First-principles data

Li2 S3 Zr1 (Immm); r2SCAN meta-GGA; electronic permittivity: 7.19; lowest optical vibration at Γ: 26 cm⁻¹; highest vibration at Γ, with the longitudinal shift: 435 cm⁻¹; mean frequency of the polar vibrations: 27 cm⁻¹
Be1 F4 Na2 (P2₁/c); r2SCAN meta-GGA; electronic permittivity: 1.83; lowest optical vibration: 71 cm⁻¹; highest vibration at Γ, with the longitudinal shift: 960 cm⁻¹; polar coupling factor 1/ε∞ − 1/ε0: 0.382